First-principles data

Crystal, Symmetry, Case, Method, Remark, Result
monoclinic zirconium(IV) oxide, P2₁/c, "vacancy–Sc complex (V_O–Sc_Zr), charge 0, spin 1/2, on the O site with 3 Zr at a mean 2.09 Å, about C1 symmetry, nucleus: Zr with 6 O at 2.04 to 2.26 Å, with the most spin", DD-PBE0 on HSE06 geometries, not checked against measurements, e²qQ/h (⁹¹Zr) -50.8 MHz
HfZrO4, Pc, "Al on Hf's site next to La on Hf's site, polar orthorhombic phase, Hf and Zr in alternate (001) planes, charge -1, spin 1/2, about C1 symmetry, nucleus: Zr with 7 O at 2.02 to 2.28 Å, 2.28 Å from the atom with the most spin", r2SCAN on HSE06 geometries, this charge is never the stable one, e²qQ/h (⁹¹Zr) -34.0 MHz; local spin population from Voronoi analysis -0.007 electrons